Calculated properties

RhSi [Pnma], Au migration by the vacancy mechanism, on Si's site, paired with a vacancy of Si, axes b < a < c | r²SCAN (remark: not checked against measurements; activation energies built on it missed their lab check) | migration energy along [010] 0.87 eV | upper bound on the migration barrier for three-dimensional diffusion 2.05 eV | energy of the highest solute–vacancy exchange transition state above the lowest-energy solute–vacancy pair 0.21 eV
molybdenum mononitride [Pnma], Ir diffusing by the vacancy mechanism, on the Mo site, paired with a V_Mo, axes b < c < a | r²SCAN (remark: not checked against measurements; the perfect host can distort, which makes this less sure; activation energies built on it missed their lab check) | migration energy along [010] 2.75 eV | upper bound on the migration barrier for three-dimensional diffusion 2.96 eV | energy of the highest solute–vacancy exchange transition state above the lowest-energy solute–vacancy pair 2.01 eV
tungsten disilicide [I4/mmm], Y diffusing by the vacancy mechanism, replacing tungsten, with a tungsten-site vacancy as its partner | r²SCAN (remark: not checked against measurements; an upper bound; activation energies built on it missed their lab check) | migration barrier within the (001) plane 6.14 eV | upper bound on the migration barrier for three-dimensional diffusion 9.42 eV | energy of the highest solute–vacancy exchange transition state above the lowest-energy solute–vacancy pair 5.82 eV
surface V_Si on PdSi(001) (MnP prototype, Si termination), unreconstructed surface, lowest-energy termination | r²SCAN (remark: this method missed its lab check on pure metals' adatoms; its lowest form is 2 × Si vacancy plus Si adatom; a lower path may exist; a lower form of the defect may exist; may depend on the cell's size; may not be converged with the cell's size; this ideal face wouldn't be stable in equilibrium) | migration energy along [010] 1.07 eV | migration energy in the [010] direction referenced to the lowest metastable state on the path 0.72 eV | E‡ for migration parallel to [010], relative to the unreconstructed defect configuration 0.95 eV | migration barrier across [010] 1.21 eV | diffusion barrier across [010] measured from the lowest-energy metastable state on the pathway 1.08 eV
AlSc [Pm-3m], Re diffusing by the vacancy mechanism, replacing aluminum, with an aluminum-site vacancy as its partner | RPBE on r²SCAN geometries (remark: not checked against measurements; activation energies built on it missed their lab check) | migration energy for three-dimensional diffusion 2.71 eV | energy of the highest solute–vacancy exchange transition state above the lowest-energy solute–vacancy pair 2.66 eV
Zr [P63/mmc], Sc migration by the vacancy mechanism, on Zr's site, paired with a vacancy of Zr | r²SCAN (remark: not checked against measurements) | migration barrier within the (001) plane 0.75 eV | upper bound on the migration barrier for three-dimensional diffusion 0.76 eV | energy of the highest solute–vacancy exchange transition state above the lowest-energy solute–vacancy pair 0.75 eV | binding energy of the solute–vacancy pair (positive values mean binding) -0.01 eV
diffusion of the pair of substitutional Cl and a vacancy on Rh sites in bulk CsCl-type RhAl | RPBE (remark: not checked against measurements) | migration energy 3.39 eV
BN [F-43m], Fe migration by the vacancy mechanism, path: the lowest for long-range travel, on B's site, paired with a vacancy of B, charge -3 | r²SCAN (remark: not checked against measurements) | migration barrier 4.55 eV | migration volume ΔV_m = ∂E_m/∂P 1.9 Å³ | biaxial strain sensitivity of the activation energy for migration, (001) plane, tension positive, signed minimum over orientations -194 meV/% | strain derivative of the migration barrier for biaxial strain in the (001) plane (tensile positive), maximum over orientations 136 meV/% | minimum strain derivative of the migration barrier over orientations, uniaxial stress along [110] (tensile strain positive) -197 meV/% | upper limit over orientations of the slope of hopping barrier versus tensile strain, uniaxial loading along [110] 96 meV/%